Crystal, Symmetry, Case, Method, Calculated Eg [eV]
rhombohedral Zr2VAl3, "R-3m, No. 166", magnetic moments reversed on every other (10-10) plane, r2SCAN, 0.00